Simulation summary

## tetragonal YSb2O4Cl in P4/mmm, No. 123
DFT (PBEsol) results
remark: without LO-TO splitting
highest phonon wavenumber at q = 0 (without LO–TO splitting): 549 cm-1